Computed values

At the BLYP+U level, perovskite RbMnF3 ((001)-plane biaxial strain: -3%) shows a largest spin moment on one atom of 4.617 μB.
At the optB88-vdW level, rhombohedral C1 Cr1 N1 Ti1 in R3m (biaxially strained by -3% in the (0001) plane, cell otherwise fixed) (remark: doubtful) shows a largest spin moment on one atom of 0.835 μB.